Relaxed structures from a DFT study of these cases:
- an O vacancy with added F near the interface of SiO2 on GaN(1-100)
- an O vacancy near the interface of SiO2 on GaN(1-100)

They can include metastable forms and reference structures, such as a clean host or a free molecule. Learned potentials proposed many of the starting structures, and made any amorphous part.

A periodic cell (FGa80H4N80O70Si35, charge +1), relaxed in r2SCAN:
270
Lattice="12.7344 0 0 0 10.3688 0 -0.7418 0.9081 25.2844" pbc="T T T"
N 10.872 4.714 0.413
Ga 10.896 2.743 0.586
N 4.558 4.845 0.637
Ga 10.931 7.949 0.643
Ga 1.379 8.046 0.612
N 1.456 10.033 0.599
Ga 1.396 2.798 0.669
N 7.695 4.635 0.714
N 1.383 4.753 0.663
Ga 7.725 8.04 0.734
N 10.844 9.902 0.652
Ga 4.58 2.89 0.796
Ga 4.525 8.068 0.8
N 4.611 10.019 0.83
Ga 7.722 2.719 0.932
N 7.689 9.999 0.91
Ga 12.516 0.247 1.49
Ga 9.328 5.373 1.544
Ga 12.469 5.431 1.46
N 12.503 2.198 1.568
Ga 2.952 5.486 1.594
N 9.333 7.325 1.626
N 12.534 7.382 1.595
Ga 9.344 0.229 1.722
Ga 2.974 0.289 1.687
N 2.97 2.239 1.681
N 9.394 2.171 1.722
Ga 6.15 5.436 1.656
N 2.905 7.427 1.685
N 6.143 7.383 1.688
Ga 6.132 0.281 1.835
N 6.105 2.217 1.829
N 12.5 4.796 3.346
Ga 12.508 2.835 3.406
N 2.964 4.82 3.437
N 9.344 4.789 3.421
Ga 12.526 8.018 3.424
N 12.525 9.983 3.375
Ga 9.369 2.837 3.517
Ga 2.959 2.866 3.498
N 6.146 4.814 3.5
Ga 2.931 8.037 3.506
Ga 6.148 8.016 3.53
Ga 9.348 7.988 3.47
N 9.347 9.943 3.528
N 2.961 9.993 3.502
Ga 6.146 2.867 3.604
N 6.144 9.962 3.614
Ga 1.344 5.44 4.337
Ga 10.944 5.431 4.343
Ga 10.964 0.238 4.378
Ga 1.347 0.262 4.369
N 1.351 2.217 4.379
N 7.772 2.201 4.445
N 10.959 2.193 4.408
Ga 7.765 5.435 4.388
Ga 4.538 5.454 4.4
N 1.348 7.391 4.418
N 4.533 7.4 4.427
N 7.757 7.381 4.417
N 10.951 7.381 4.389
Ga 7.767 0.245 4.452
Ga 4.532 0.263 4.455
N 4.533 2.214 4.454
Ga 10.944 2.844 6.233
Ga 1.362 2.85 6.215
N 1.364 4.804 6.192
N 4.559 4.809 6.239
N 7.765 4.8 6.231
N 10.94 4.799 6.198
Ga 10.956 8.022 6.234
N 1.369 9.986 6.216
N 10.955 9.976 6.224
Ga 7.771 2.847 6.269
Ga 4.555 2.858 6.271
Ga 1.369 8.031 6.251
Ga 4.546 8.031 6.269
Ga 7.76 8.024 6.259
N 4.547 9.981 6.276
N 7.762 9.975 6.277
N 2.952 2.208 7.142
Ga 2.951 5.446 7.135
Ga 6.167 5.441 7.146
Ga 12.52 5.439 7.147
Ga 2.947 0.256 7.159
N 6.165 2.209 7.159
N 9.362 2.206 7.179
N 12.522 2.204 7.157
Ga 9.362 5.435 7.151
N -0.2 7.391 7.204
N 2.952 7.398 7.202
N 6.149 7.392 7.165
N 9.366 7.386 7.154
Ga -0.204 10.62 7.158
Ga 6.153 10.624 7.158
Ga 9.369 10.62 7.156
Ga 9.357 2.848 9.02
Ga -0.216 2.85 8.984
Ga 2.97 2.853 8.964
Ga 6.178 2.855 8.989
N -0.212 4.805 8.991
N 2.963 4.808 8.969
N 6.178 4.806 8.984
N 9.364 4.797 8.992
Ga 6.149 8.027 9.007
Ga 9.377 8.029 8.987
N -0.195 9.977 8.995
N 2.963 9.982 8.994
N 6.153 9.977 8.983
N 9.365 9.984 8.988
Ga -0.176 8.027 9.059
Ga 2.961 8.036 9.06
N 1.383 2.188 9.857
N 4.576 2.197 9.857
N 7.754 2.223 9.943
N 10.945 2.213 9.945
Ga 7.777 5.42 9.928
Ga 1.378 5.468 9.907
Ga 4.569 5.454 9.871
N 7.77 7.372 9.856
N 10.957 7.379 9.949
Ga 1.386 10.597 9.936
Ga 4.56 10.611 9.9
Ga 7.751 10.638 9.871
Ga 10.956 10.624 9.916
Ga 10.937 5.425 9.953
N 4.556 7.403 9.979
N 1.406 7.413 10.079
Ga 1.401 2.883 11.635
Ga 7.781 8.044 11.646
Ga 4.579 2.861 11.658
N 1.379 4.841 11.715
N 4.58 4.815 11.673
N 4.546 9.966 11.723
N 7.737 9.989 11.666
N 10.966 9.968 11.731
Ga 7.737 2.848 11.806
Ga 10.964 2.86 11.789
N 7.798 4.789 11.782
N 10.919 4.806 11.805
Ga 10.964 8.017 11.774
N 1.402 9.944 11.769
Ga 4.583 8.028 11.852
Ga 1.42 8.019 12.025
N 2.979 2.233 12.517
N -0.129 2.161 12.613
N 9.357 2.161 12.645
Ga 3.001 5.429 12.647
N 6.258 7.343 12.614
N 9.327 7.438 12.647
Ga 9.338 10.597 12.595
N 6.115 2.147 12.702
Ga -0.201 5.381 12.748
Ga 6.165 5.386 12.655
Ga -0.192 10.561 12.714
Ga 2.982 10.634 12.693
Ga 6.157 10.558 12.661
Ga 9.347 5.457 12.802
N -0.238 7.329 12.895
N 3.104 7.379 13.109
H 9.372 2.434 13.631
O 2.951 4.463 14.147
Si 0.097 2.781 14.246
Si 2.949 2.879 14.165
O 6.034 4.404 14.178
O 6.082 9.552 14.181
O 9.16 9.791 14.187
H 2.938 10.262 14.185
Si 5.807 2.83 14.32
O -0.149 4.36 14.251
Si 6.374 7.981 14.263
Si 9.221 8.196 14.26
O -0.18 9.601 14.272
Si 12.163 8.066 14.514
O 9.396 5.079 14.577
O 1.567 2.326 14.794
O 4.322 2.347 14.813
Si 3.628 7.478 14.907
O 7.831 7.623 14.895
O 10.612 7.772 14.937
O 5.211 7.096 14.955
O 11.766 1.907 15.058
O 6.738 2.111 15.394
O 0.163 7.313 15.728
O 3.653 8.925 15.692
O 2.862 6.429 15.859
Si 9.321 4.696 16.141
O 10.328 3.477 16.435
O 7.861 4.123 16.518
Si 11.363 2.275 16.576
Si 7.3 2.651 16.81
O 10.793 0.908 17.214
O 8.311 1.469 17.152
O 9.595 5.834 17.252
Si 3.85 9.171 17.313
O -0.105 2.814 17.408
Si 0.085 7.523 17.352
Si 2.774 6.388 17.496
O 0.403 9.1 17.512
O 2.749 10.297 17.688
O 1.219 6.512 17.921
O 3.567 7.715 17.978
O 5.24 9.611 18.042
O 6.317 2.821 18.063
Si 9.483 1.086 18.159
O 3.456 5.111 18.198
O 11.463 7.258 18.166
Si 1.372 9.948 18.471
Si 10.081 6.549 18.613
Si 0.474 2.492 18.883
O 9.15 10.094 18.883
O 0.674 0.901 19.024
O 1.839 3.27 19.009
O 9.879 2.361 19.078
O 8.924 7.571 19.094
O 4.377 2.806 19.201
Si 3.246 3.934 19.305
Si 6.003 2.409 19.644
O 1.735 8.968 19.678
Si 5.51 9.739 19.669
Si 8.567 8.953 19.842
F 7.575 1.866 19.86
O 10.365 5.625 19.935
O 6.953 9.071 20.026
O 5.491 0.914 20.119
O -0.518 2.969 20.061
Si 10.74 2.437 20.446
O 4.277 9.143 20.545
O 3.241 4.457 20.837
O 2.969 6.976 20.846
Si 2.784 8.569 20.814
O 6.153 3.496 20.872
O 10.848 0.926 20.981
O 8.083 5.333 21.159
O 9.398 9.086 21.247
Si 9.685 5.077 21.308
O 5.407 5.946 21.276
O 10.039 3.498 21.438
Si 3.8 5.793 21.523
Si 6.59 4.85 21.577
O 12.021 8.972 21.782
Si 10.688 9.915 21.801
O 2.018 9.027 22.154
O 10.27 5.752 22.705
Si 0.549 9.247 22.796
O 3.454 5.772 23.125
O 0.321 10.845 23.106
O 6.637 4.744 23.207
O 10.53 10.42 23.329
O 2.628 0.874 23.839
O 8.206 11.039 23.836
O 5.425 11.071 23.896
O 8.235 6.674 23.977
Si 9.843 6.48 24.093
Si 1.092 1.275 24.247
O 5.597 6.891 24.176
O 0.5 8.407 24.176
Si 9.742 1.043 24.285
Si 6.864 5.914 24.274
O 10.084 2.608 24.362
O 0.783 2.839 24.359
Si 4.003 6.632 24.365
O 10.433 7.929 24.37
Si 6.854 1.184 24.54
Si 4.023 1.303 24.494
O 4.068 2.898 24.546
O 3.412 8.102 24.531
H 7.048 8.751 24.494
O 6.954 2.758 24.655
H 0.676 6.008 24.983

A periodic cell (FGa80H4N80O70Si35, charge +1), relaxed in r2SCAN:
270
Lattice="12.7344 0 0 0 10.3688 0 -0.7418 0.9081 25.2844" pbc="T T T"
N 10.889 4.688 0.416
Ga 10.908 2.715 0.593
N 4.564 4.846 0.58
N 1.465 10.028 0.621
Ga 1.402 2.792 0.692
N 7.702 4.611 0.673
N 1.392 4.743 0.669
Ga 10.932 7.924 0.656
Ga 1.39 8.041 0.66
Ga 7.738 8.015 0.687
N 10.845 9.879 0.652
Ga 4.589 2.885 0.789
Ga 4.551 8.065 0.809
N 4.618 10.019 0.82
Ga 7.731 2.699 0.942
N 7.692 9.989 0.889
Ga 12.516 0.232 1.509
Ga 9.332 5.356 1.542
Ga 12.481 5.414 1.479
N 12.51 2.18 1.576
Ga 6.16 5.425 1.636
Ga 2.969 5.474 1.588
N 9.338 7.304 1.621
N 12.54 7.366 1.604
Ga 9.341 0.204 1.726
Ga 2.99 0.285 1.705
N 9.402 2.149 1.717
N 2.985 2.235 1.681
N 2.93 7.415 1.68
N 6.16 7.368 1.676
Ga 6.145 0.268 1.834
N 6.107 2.208 1.821
Ga 12.517 2.815 3.42
N 2.981 4.805 3.427
N 9.353 4.765 3.41
N 12.512 4.776 3.351
Ga 12.533 7.999 3.438
N 12.534 9.963 3.38
Ga 9.379 2.813 3.518
Ga 2.975 2.851 3.505
N 6.157 4.797 3.476
Ga 2.952 8.018 3.511
Ga 6.167 7.993 3.52
Ga 9.356 7.962 3.464
N 9.356 9.92 3.523
N 2.976 9.976 3.504
Ga 6.154 2.848 3.602
N 6.156 9.944 3.603
Ga 1.361 5.421 4.34
Ga 10.952 5.409 4.346
Ga 1.361 0.242 4.375
Ga 10.969 0.214 4.382
N 1.365 2.198 4.38
N 7.781 2.18 4.44
N 10.967 2.171 4.41
Ga 4.555 5.437 4.397
Ga 7.774 5.414 4.382
N 1.364 7.372 4.414
N 4.551 7.381 4.424
N 7.769 7.358 4.415
N 10.959 7.358 4.39
Ga 4.551 0.242 4.46
Ga 7.777 0.221 4.452
N 4.545 2.196 4.455
Ga 1.377 2.826 6.22
Ga 10.957 2.819 6.237
N 1.379 4.782 6.191
N 4.573 4.788 6.234
N 7.778 4.776 6.223
N 10.954 4.775 6.197
Ga 10.969 7.998 6.233
N 1.384 9.964 6.214
N 10.967 9.952 6.222
Ga 4.567 2.835 6.273
Ga 7.783 2.823 6.267
Ga 1.385 8.008 6.251
Ga 4.562 8.01 6.266
Ga 7.774 8.001 6.253
N 4.563 9.96 6.274
N 7.776 9.953 6.274
N 2.965 2.187 7.148
Ga -0.201 5.414 7.148
Ga 2.966 5.423 7.137
Ga 6.181 5.419 7.141
Ga 9.374 5.41 7.148
N -0.199 2.181 7.161
N 6.179 2.187 7.16
N 9.374 2.182 7.182
N -0.184 7.366 7.202
N 2.969 7.375 7.199
N 6.166 7.369 7.162
N 9.38 7.362 7.153
Ga -0.19 10.595 7.157
Ga 2.965 10.601 7.161
Ga 6.169 10.6 7.16
Ga 9.382 10.595 7.156
Ga -0.199 2.822 8.988
Ga 2.981 2.828 8.969
Ga 6.192 2.833 8.986
Ga 9.374 2.823 9.021
N -0.198 4.779 8.996
N 2.974 4.785 8.974
N 6.192 4.785 8.982
N 9.38 4.773 8.993
Ga 6.17 8.01 8.997
Ga 9.396 8.006 8.98
N -0.18 9.951 8.99
N 2.98 9.96 8.99
N 6.172 9.959 8.984
N 9.383 9.961 8.989
Ga -0.158 8.002 9.051
Ga 2.979 8.015 9.051
N 1.395 2.166 9.873
N 4.591 2.179 9.865
N 7.769 2.201 9.946
Ga 1.39 5.438 9.916
Ga 4.583 5.433 9.865
Ga 7.792 5.4 9.917
N 7.791 7.352 9.854
N 10.976 7.351 9.946
Ga 1.403 10.57 9.932
Ga 4.576 10.589 9.9
Ga 7.768 10.616 9.869
Ga 10.975 10.597 9.911
N 10.962 2.188 9.957
Ga 10.953 5.396 9.955
N 4.578 7.383 9.971
N 1.425 7.383 10.074
Ga 7.814 8.032 11.634
Ga 4.587 2.844 11.658
Ga 1.412 2.851 11.653
N 1.387 4.814 11.736
N 4.595 4.802 11.673
N 10.986 9.939 11.728
N 4.567 9.959 11.725
N 7.761 9.975 11.673
Ga 7.758 2.83 11.798
Ga 10.982 2.828 11.8
N 7.81 4.771 11.774
N 10.931 4.777 11.82
Ga 4.618 8.025 11.821
Ga 10.99 7.989 11.762
N 1.42 9.919 11.755
Ga 1.437 7.999 11.993
N 2.995 2.223 12.538
Ga 3.019 5.405 12.646
Ga 6.184 5.384 12.637
N 6.292 7.342 12.608
N 9.357 7.416 12.65
Ga 6.172 10.549 12.65
Ga 9.364 10.574 12.594
N -0.116 2.123 12.652
N 6.136 2.142 12.714
N 9.37 2.139 12.657
Ga -0.165 10.522 12.701
Ga 2.993 10.608 12.71
Ga -0.189 5.329 12.774
Ga 9.351 5.435 12.789
N -0.21 7.287 12.889
N 3.147 7.373 13.081
H 9.376 2.412 13.643
Si 2.965 2.866 14.177
O 6.036 4.424 14.178
O 2.951 4.454 14.16
Si 6.429 7.987 14.246
O 6.143 9.56 14.191
O 9.24 9.768 14.198
H 2.889 10.293 14.188
Si 0.096 2.717 14.294
Si 5.826 2.848 14.305
O -0.223 4.288 14.292
Si 9.273 8.17 14.258
O -0.161 9.565 14.267
Si 12.198 8.029 14.488
O 9.273 5.083 14.585
O 1.587 2.332 14.844
O 4.353 2.358 14.836
Si 3.687 7.509 14.82
O 7.875 7.627 14.906
O 10.656 7.716 14.949
O 5.261 7.118 14.951
O 11.826 1.765 15.127
O 6.797 2.21 15.415
O 3.708 8.948 15.645
O 0.242 7.291 15.696
O 2.917 6.471 15.782
Si 9.259 4.605 16.107
O 9.986 3.161 16.172
Si 11.15 2.132 16.531
O 7.786 4.25 16.712
Si 7.148 2.79 16.872
O 10.488 0.834 17.245
Si 3.87 9.178 17.238
O 9.903 5.544 17.251
Si 0.194 7.511 17.303
Si 2.902 6.422 17.395
O 7.922 1.556 17.527
O -0.472 2.828 17.472
O 0.366 9.117 17.485
O 2.743 10.256 17.65
O 5.914 3.037 17.923
O 1.389 6.601 17.901
O 3.745 7.712 17.925
O 3.493 5.073 18.058
O 5.212 9.749 18.055
O 11.67 7.094 18.182
Si 9.245 1.061 18.261
Si 1.348 9.964 18.426
Si 10.312 6.351 18.575
O 0.728 0.982 18.914
Si 0.307 2.536 18.851
O 1.578 3.497 18.916
O 9.216 7.488 18.892
O 8.835 10.084 19.008
O 9.638 2.285 19.244
Si 2.938 4.202 19.31
Si 5.579 2.893 19.457
Si 5.259 9.966 19.641
O 4.022 3.038 19.677
O 1.675 8.986 19.666
F 5.822 1.223 19.776
Si 8.743 8.703 19.804
O 7.147 8.239 19.938
O 10.496 5.513 19.965
O 12.102 2.873 20.108
Si 10.633 2.355 20.522
O 3.897 10.067 20.459
O 6.518 3.47 20.605
O 2.824 5.106 20.632
O 6.413 9.317 20.587
Si 2.765 8.916 20.839
O 3.626 7.567 20.901
O 10.774 0.825 20.986
O 8.179 5.402 21.125
O 5.393 5.719 21.099
O 9.505 8.888 21.217
Si 9.767 5.05 21.348
Si 3.837 6.069 21.442
O 9.985 3.446 21.519
Si 6.705 4.848 21.496
O 12.046 8.935 21.82
Si 10.689 9.825 21.84
O 1.971 9.111 22.19
O 10.363 5.728 22.719
Si 0.515 9.263 22.875
O 3.436 5.919 23.008
O 6.681 4.685 23.1
O 0.264 10.854 23.168
O 10.483 10.355 23.338
O 2.612 0.881 23.833
O 8.199 11.064 23.81
O 8.272 6.568 23.91
O 5.417 11.092 23.868
Si 9.877 6.441 24.111
O 5.621 6.801 24.064
Si 6.891 5.841 24.229
O 0.518 8.393 24.219
Si 9.735 1.02 24.298
Si 1.084 1.281 24.285
Si 4.027 6.656 24.327
O 10.109 2.579 24.358
O 0.783 2.846 24.371
O 10.429 7.906 24.37
Si 6.849 1.188 24.539
Si 4.014 1.304 24.495
O 4.05 2.902 24.523
O 3.495 8.144 24.503
H 7.045 8.71 24.463
O 6.937 2.765 24.646
H 0.675 5.994 24.989

A periodic cell (FGa80H4N80O70Si35, net moment 1 μB), relaxed in r2SCAN:
270
Lattice="12.7344 0 0 0 10.3688 0 -0.7418 0.9081 25.2844" pbc="T T T"
N 10.897 4.726 0.444
Ga 10.927 2.758 0.61
Ga 10.94 7.956 0.626
Ga 1.408 8.059 0.615
N 10.868 9.916 0.634
N 1.485 10.045 0.593
Ga 1.425 2.809 0.667
N 1.412 4.766 0.667
N 4.599 4.889 0.652
Ga 7.764 8.079 0.693
Ga 4.613 2.934 0.801
N 7.731 4.724 0.844
Ga 4.557 8.095 0.811
N 4.643 10.047 0.822
N 7.721 10.074 0.864
Ga 7.758 2.79 1.005
Ga 12.54 0.259 1.487
Ga 12.497 5.443 1.473
N 12.537 2.209 1.574
Ga 9.373 5.431 1.608
Ga 2.977 5.507 1.604
N 9.363 7.373 1.645
N 12.551 7.396 1.575
Ga 3.003 0.314 1.687
Ga 9.372 0.252 1.72
N 9.429 2.198 1.745
N 2.999 2.265 1.682
Ga 6.161 5.498 1.719
N 2.932 7.447 1.685
N 6.178 7.438 1.691
Ga 6.167 0.31 1.828
N 6.131 2.252 1.83
Ga 12.53 2.848 3.413
N 2.981 4.838 3.444
N 12.518 4.811 3.353
Ga 12.539 8.031 3.418
N 12.541 9.994 3.367
Ga 2.976 2.882 3.502
Ga 9.398 2.858 3.542
N 6.155 4.839 3.536
N 9.373 4.811 3.461
Ga 6.172 8.046 3.535
Ga 9.369 8.013 3.481
Ga 2.951 8.055 3.51
N 2.979 10.011 3.496
N 9.365 9.968 3.523
Ga 6.159 2.888 3.615
N 6.167 9.993 3.604
Ga 1.361 5.454 4.346
Ga 10.981 0.25 4.382
Ga 1.363 0.273 4.369
N 1.369 2.228 4.38
N 7.79 2.223 4.448
N 10.986 2.205 4.418
Ga 10.971 5.449 4.37
Ga 4.548 5.474 4.424
Ga 7.784 5.457 4.414
N 1.362 7.405 4.413
N 4.552 7.42 4.429
N 7.776 7.401 4.427
N 10.974 7.398 4.398
Ga 4.551 0.278 4.456
Ga 7.786 0.265 4.456
N 4.548 2.231 4.455
Ga 1.368 2.857 6.218
Ga 10.959 2.851 6.244
N 1.369 4.813 6.198
N 7.776 4.81 6.248
N 10.954 4.807 6.216
Ga 10.97 8.031 6.243
N 1.373 9.993 6.21
N 10.963 9.984 6.223
Ga 4.559 2.864 6.273
Ga 7.781 2.856 6.275
N 4.563 4.818 6.254
Ga 1.374 8.038 6.253
Ga 4.553 8.042 6.273
Ga 7.771 8.035 6.267
N 4.554 9.992 6.271
N 7.772 9.986 6.275
N 2.954 2.212 7.136
Ga 2.953 5.453 7.146
Ga 2.951 0.259 7.159
Ga 6.16 0.259 7.159
N -0.202 2.209 7.165
N 6.173 2.215 7.152
N 9.374 2.211 7.179
Ga -0.205 5.445 7.167
Ga 6.174 5.448 7.158
Ga 9.373 5.441 7.167
N -0.19 7.397 7.216
N 2.957 7.404 7.202
N 6.158 7.398 7.167
N 9.379 7.393 7.164
Ga -0.197 10.623 7.165
Ga 9.377 10.624 7.16
Ga -0.216 2.848 8.993
Ga 9.362 2.846 9.018
Ga 2.957 2.85 8.955
Ga 6.175 2.852 8.979
N -0.215 4.806 9.01
N 2.954 4.808 8.975
N 6.181 4.804 8.993
N 9.37 4.796 9.005
Ga 6.15 8.029 9.006
Ga 9.382 8.028 8.997
N -0.202 9.977 8.997
N 2.952 9.981 8.986
N 6.152 9.978 8.978
N 9.366 9.982 8.99
Ga -0.177 8.029 9.072
Ga 2.954 8.037 9.06
N 4.564 2.192 9.826
N 1.378 2.187 9.865
N 7.756 2.214 9.92
Ga 7.781 5.416 9.936
Ga 1.377 5.466 9.925
Ga 4.564 5.452 9.869
N 7.772 7.367 9.859
Ga 1.38 10.591 9.944
Ga 4.551 10.602 9.894
Ga 7.747 10.628 9.869
Ga 10.952 10.618 9.924
N 10.944 2.211 9.954
Ga 10.935 5.421 9.979
N 4.553 7.399 9.968
N 10.958 7.376 9.972
N 1.403 7.41 10.091
Ga 1.389 2.876 11.645
Ga 4.544 2.854 11.615
Ga 7.776 8.025 11.65
N 1.368 4.839 11.735
N 4.566 4.809 11.668
N 4.525 9.954 11.708
N 7.73 9.971 11.666
N 10.947 9.958 11.74
Ga 7.731 2.837 11.77
Ga 10.953 2.854 11.798
N 7.801 4.778 11.79
N 10.911 4.802 11.839
Ga 4.57 8.021 11.833
Ga 10.954 8.007 11.8
N 1.378 9.94 11.769
Ga 1.407 8.02 12.03
N 2.969 2.226 12.509
N 6.087 2.132 12.594
N 9.337 2.15 12.635
N -0.143 2.159 12.624
Ga 6.155 5.368 12.643
N 6.243 7.324 12.603
Ga 6.133 10.535 12.634
Ga 9.32 10.586 12.604
Ga 2.994 5.408 12.662
N 9.313 7.409 12.671
Ga -0.205 10.556 12.712
Ga 2.966 10.616 12.711
Ga -0.204 5.382 12.774
Ga 9.334 5.422 12.857
N -0.245 7.334 12.948
N 3.09 7.372 13.09
H 9.329 2.433 13.617
Si 2.966 2.845 14.162
Si 5.836 2.784 14.208
O 2.99 4.434 14.163
O 6.059 4.364 14.16
O 6.062 9.529 14.164
O 9.145 9.773 14.199
H 2.892 10.287 14.188
Si 0.079 2.776 14.256
O -0.132 4.361 14.278
Si 6.343 7.957 14.25
Si 9.191 8.178 14.271
O -0.26 9.634 14.295
O 9.38 4.965 14.64
Si 12.122 8.095 14.556
O 1.56 2.314 14.783
O 4.371 2.304 14.769
O 5.175 7.061 14.933
Si 3.599 7.483 14.867
O 7.798 7.601 14.898
O 11.658 1.958 15.034
O 10.574 7.742 14.962
O 6.933 2.011 15.089
O 3.664 8.914 15.668
O 2.752 6.47 15.794
O 0.107 7.452 15.842
Si 9.316 4.62 16.219
Si 11.368 2.264 16.592
Si 7.196 2.455 16.619
O 7.939 3.866 16.593
O 10.51 3.61 16.658
O 10.629 1.014 17.281
O 8.026 1.25 17.256
O 0.073 2.469 17.279
O 9.404 5.814 17.309
Si 3.841 9.129 17.282
O 5.805 2.603 17.414
Si 2.705 6.401 17.426
Si -0.013 7.544 17.471
O 2.685 10.204 17.654
O 0.25 9.105 17.822
O 3.6 7.654 17.927
O 1.182 6.557 17.952
O 5.224 9.614 17.99
O 3.326 5.059 18.06
Si 9.291 0.98 18.185
O 11.368 7.13 18.234
Si 1.416 9.886 18.612
Si 9.973 6.433 18.689
Si 0.434 2.388 18.85
O 9.161 9.898 18.811
Si 5.622 2.594 19.017
O 1.564 3.452 19.138
O 0.877 0.889 19.248
O 9.37 2.133 19.324
Si 3.006 4.075 19.311
O 8.829 7.429 19.255
O 4.079 2.881 19.359
O 6.018 1.151 19.626
O 6.556 3.776 19.616
Si 5.617 9.956 19.556
O 11.892 2.853 19.696
O 1.942 8.858 19.726
Si 8.542 8.879 19.885
O 10.254 5.46 19.98
O 6.936 9.119 20.043
Si 10.575 2.28 20.403
O 4.321 9.717 20.529
O 2.984 4.837 20.731
O 10.922 0.799 20.909
Si 3.045 8.756 20.894
O 3.729 7.308 21.033
Si 6.663 4.286 21.155
O 9.402 9.052 21.271
Si 9.709 4.904 21.415
O 8.086 4.989 21.434
O 5.471 5.358 21.394
O 10.13 3.341 21.528
Si 3.929 5.814 21.578
O 12.071 8.924 21.808
Si 10.721 9.848 21.812
F 6.528 2.904 21.92
O 2.102 9.054 22.172
O 10.339 5.668 22.739
Si 0.614 9.242 22.798
O 3.452 5.8 23.142
O 0.359 10.838 23.1
O 10.555 10.436 23.309
O 6.177 4.566 23.719
O 2.66 0.887 23.828
O 8.243 11.137 23.795
O 8.231 6.418 23.907
O 5.468 11.193 23.88
Si 9.84 6.415 24.106
O 5.636 6.917 24.117
Si 1.121 1.281 24.244
O 0.543 8.404 24.177
Si 9.786 1.075 24.273
O 10.327 7.914 24.338
O 10.153 2.634 24.375
O 0.803 2.844 24.354
Si 6.829 5.877 24.407
Si 4.042 6.659 24.372
Si 4.04 1.343 24.499
Si 6.902 1.289 24.509
O 3.468 8.136 24.532
H 7.137 8.74 24.478
O 4.036 2.931 24.556
O 7.101 2.88 24.673
H 0.702 6.029 24.99
